Computed values

Q: What does r2SCAN meta-GGA give for an SnS-type monolayer of SnTe (at +4% strain along the armchair axis with the other axis held, in a form with the cell's two metals shifted opposite ways, on the polar form's lattice) (remark: not checked against measurements)?
A: The energy relative to the polar form is 88.11 meV per 4-atom cell.

Task: estimate the r²SCAN+rVV10 result for 2D SnSe (monolayer, SnS prototype) (at -2% strain along the zigzag axis with the other axis held, in a form with no polar shift, on the polar form's lattice) (remark: not checked against measurements).
Answer: energy relative to the polar form 72.58 meV per 4-atom cell

Q: What does DFT (PBEsol) give for 2D SnS (monolayer, SnS prototype) (at +1% biaxial strain, in a form with the polar displacement turned along the zigzag axis, on the polar form's lattice) (remark: not checked against measurements)?
A: The energy relative to the polar form is 3.94 meV per 4-atom cell.

Q: What does DFT (PBEsol) give for 2D GeSe (monolayer, SnS prototype) (at -1% biaxial strain, in a form with the polar displacement turned along the zigzag axis, on the polar form's lattice) (remark: not checked against measurements)?
A: The energy relative to the polar form is 16.68 meV per 4-atom cell.

Q: What does HSE06 on r²SCAN+rVV10 geometries give for 2D GeS (monolayer, SnS prototype) (at -2% strain along the armchair axis with the other axis held, in a form with no polar shift, on the polar form's lattice) (remark: not checked against measurements)?
A: The energy relative to the polar form is 708.90 meV per 4-atom cell.